Al$_4$N$_2$AsSb [Pmm2, No. 25] | HSE06 | computed band gap: 0.00 eV
RuCu$_2$Ti [F$\bar{4}$3m, No. 216] | HSEsol | computed band gap: 0.00 eV
GaAl$_2$P$_3$ [C222$_1$, No. 20] | evGW0@r2SCAN | computed band gap: 2.25 eV
InAsS$_3$ [C2/m, No. 12] | HSE06+D3(BJ) | computed band gap: 1.65 eV
MgRh$_3$B [P6$_3$/mmc, No. 194] | LAK | computed band gap: 0.00 eV
Sr$_2$FeO$_2$F$_2$ [I4/mmm, No. 139], uniaxial strain ε = -1.2% along [110] | optB88-vdW | computed band gap: 0.00 eV
Ba$_2$Mg$_2$CuAg [Imma, No. 74] | HSE06 | computed band gap: 0.00 eV
LiScPtSi [F$\bar{4}$3m, No. 216], -1% equibiaxial strain in (001) | DSH | computed band gap: 1.35 eV